Co3 Fe1 Sc4 [I4/mmm] / HSE12s / electronic density of states near the Fermi level (within about 0.4 eV) 0.303 states/eV per atom
Mo2 Nb1 Se2 Te4 [P3m1] / LDA / electronic density of states near the Fermi level (within about 0.4 eV) 0.484 states/eV per atom
Ge1 Hf2 Sb1 [P6₃/mmc] / r2SCAN / electronic density of states near the Fermi level (within about 0.4 eV) 0.433 states/eV per atom
Co2 Cu3 Ni1 [P3m1] / PBEsol / electronic density of states near the Fermi level (within about 0.4 eV) 0.904 states/eV per atom / maximum local spin moment 1.645 μB